Simulation summary

optB88-vdW//rev-vdW-DF2 predicts that an adlayer of atomic Ti on Si/Ti-terminated C54-TiSi2(131) (axes a < b < c) (simulation cell of 1.11 nm² in the surface plane) (remark: not checked against measurements; the surface itself rearranges; lies above a mixture of thinner and denser layers in rev-vdW-DF2; the program warned about an electronic state) has a ΔEf per adsorbate at 5.4 nm^-2 vs. Ti(s), mean of 0.25 eV and a ΔEf per adsorbate at 7.2 nm^-2 vs. Ti(s), mean of 0.23 eV.

HSE06 on r²SCAN geometries gives an O atom (bonded to 1 In and 2 Ga; 2.72 Å from the defect) at an O vacancy holding two H (charge +2; as one H on metal and a hydroxyl; the missing O was bonded to 2 In, 1 Ga and 1 Zn; nearest metals Ga at 2.0 Å, In at 2.2 Å, Zn at 2.5 Å, In at 2.5 Å and Zn at 3.2 Å) in amorphous InGaZnO4 (remark: such values missed their lab check; a learned potential made the glass) a C_Q(¹⁷O) of 5.55 MHz.

r2SCAN meta-GGA predicts that the complex formed by C substituting for O and C substituting for O (C_O–C_O) in monoclinic HfO₂ (net charge -2, at one O lattice position having 4 Hf atoms 2.14 to 2.25 Å away and another having 3 Hf atoms 2.04 to 2.14 Å away) has a QTAIM charge of a single Hf atom 2.9 Å away from the defect centre of 2.54 e, a net Bader charge of one oxygen atom located 3.0 Å from the center of the defect, for the lower-valued of 2 kinds of site there of -1.35 e, a Bader charge on a single O atom at 3.0 Å from the defect centre, the higher of 2 distinct values there of -1.29 e, a QTAIM charge of a single O atom 3.2 Å away from the defect centre of -1.29 e, a QTAIM charge of a single O atom 3.3 Å away from the defect centre of -1.35 e and a q_Bader(O) averaged over 2 atoms 3.4 Å from the defect center of -1.31 e.

r2SCAN meta-GGA predicts that V_O defect in the interface region of a-Al₂O₃ on a-SiO₂ (2.6 Å deep in the a-Al₂O₃ layer measured from interface 1, bonded to 3 Al) (remark: one site in one model; a nearby site is lower; a lower state of another sort isn't counted; not converged with the cell's size; a lower structure may be missing; the same calculation in HSE06 missed its lab check) has a disproportionation energy U_eff for 2 D^q → D^(q+1) + D^(q−1), q = +1 of 1.19 eV.

r2SCAN meta-GGA gives an O atom (bonded to 3 Ga; 3.54 Å from the defect) at interstitial H (charge -1; as H on metal; nearest metals Ga at 1.6 Å, Zn at 1.8 Å, Ga at 3.0 Å, Ga at 3.3 Å and Zn at 3.4 Å) in amorphous In-Ga-Zn oxide (In:Ga:Zn = 1:3:2) (remark: such values missed their lab check; a learned potential made the glass; usually not the lowest form at this charge) a C_Q(¹⁷O) of 5.08 MHz and an asymmetry parameter η of the electric field gradient tensor of 0.58.

PBEsol on HSE06 geometries predicts that P substituting for Si (P_Si) in tetragonal HfSiO₄ [I4₁/amd, tetragonal] (charge 0, spin 1/2, about C2 symmetry, nucleus: Hf with 8 O at 2.11 to 2.27 Å, 3.5 Å from the atom with the most spin, mean of 2 alike) (remark: this charge is never the stable one; the isotropic part lacks core polarization) has a ¹⁷⁷Hf isotropic hyperfine parameter a_iso of -5.72 MHz and a ¹⁷⁷Hf anisotropic hyperfine parameter b (A∥ = a + 2b) of 0.44 MHz.

HSE06-D3(BJ)//r²SCAN+rVV10 gives the reaction O-H* + MoO2Br2 → O-MoO2Br* + HBr on amorphous Al2O3 with 7.2 OH per nm² (1.11 nm² cell) (remark: r2SCAN+rVV10 missed its lab check on barriers; includes a surface proton's move; one patch of a glass that a learned potential made; other bonds change too; the slab has a lower form) an Ea from the adsorbed state of 0.77 eV.

rev-vdW-DF2 predicts that the reaction CH₂CN* + O* → CHCN* + OH* on the Ni(111) surface (remark: not checked against measurements) has an energy of reaction with all species adsorbed separately of 0.35 eV.

rev-vdW-DF2 gives the reaction CH3C(O)NC* → CH3CO* + CN* on Ru(0001) a TS N···C distance (bond cleavage) of 1.80 Å, an imaginary frequency of the transition state (magnitude, rigid slab) of 334 1/cm, a Bader charge on the adsorbate in the transition state (net) of -1.05 e and a zero-point energy contribution to the forward activation barrier of -0.09 eV.

HSE06 hybrid DFT gives an O vacancy with added N near the interface of amorphous HfO2 on amorphous InGa3Zn2O8 (0.7 Å into the amorphous InGa3Zn2O8 from interface 1) (remark: one site in one model) a M_tot (spin) for charge state 0 of 1 μB, a nearest-neighbour distance of the N atom (N–Ga), q = 0 of 1.884 Å, an IAO charge of the N atom, charge state 0 of -0.87 e and a Hirshfeld spin population of the most spin-polarized atom, N, charge state 0 of 0.80 μB.

r2SCAN meta-GGA predicts that a Zn atom (neighbours O at 1.91, 1.92 and 1.95 Å; nearest metal Zn at 2.89 Å; 1.85 Å from the defect) at an O vacancy (charge +1; the missing O was bonded to 1 Ga and 2 Zn; nearest metals Ga at 1.7 Å, Zn at 1.9 Å, Zn at 2.0 Å, Ga at 3.1 Å and Zn at 3.2 Å) in a-Ga-Zn-O (cation ratio Ga:Zn = 1:5) (remark: a learned potential made the glass; this form is never the stable one in HSE06) has a Ns↑ − Ns↓ in the atom's PAW sphere of 0.008 electrons, a p-orbital spin population in the atom's PAW sphere of 0.021 electrons and a local d spin magnetization in the PAW sphere of 0.013 electrons.

DD-PBE0 on r²SCAN geometries predicts that an extra Al atom in amorphous Na2Si2O5 (charge 0, mean over cells) (remark: not checked against measurements; a learned potential made the glass; charge or spin leaves the guest in some cells; a saddle is unconfirmed; a lower path may be missing) has a barrier to diffuse 10 Å from its lowest-energy site of 4.25 eV.

ωB97M-V//ωB97X-D3(BJ) gives the WF₂Cl₂⁻ + Cl dissociation channel of isolated WF₂Cl₃⁻ (remark: not checked against measurements) a ΔE_diss(0 K) of 3.86 eV.

ωB97M-V//ωB97X-D3(BJ) predicts that the gas-phase dissociative electron attachment e⁻ + SiCl(NHMe) → Si(NHMe) + Cl⁻ (remark: not checked against measurements) has a 0 K thermochemical limit for the reaction of 1.03 eV.

B2GP-PLYP-D3(BJ)//ωB97X-D3(BJ) gives gaseous AuMe(N2) (name: (dinitrogen)(methyl)gold) (remark: not checked against measurements) an ionisation energy (vertical) of 9.39 eV, an adiabatic IP of 9.26 eV, an adiabatic electron affinity of -0.08 eV and a vertical detachment energy (VDE) of the anion of 0.53 eV.

LAK + Boltzmann transport with a constant relaxation time predicts that Zr5RuSb3 [P63/mcm] (r2SCAN structure) (remark: the same calculation in r2SCAN missed its lab check on Hall coefficients for a constant mean free path; the mean Hall coefficient's sign depends on the scattering that is assumed) has a low-field ordinary Hall constant at 295 K for a field applied along the a direction (positive if hole-like) of 6.18 ×10⁻¹⁰ m³/C, an ordinary Hall coefficient R0 in the low-field limit (T = 295 K, H ∥ c, negative for electrons) of -12.2 ×10⁻¹⁰ m³/C and a directionally averaged low-field Hall coefficient R0 at T = 295 K of 0.046 ×10⁻¹⁰ m³/C.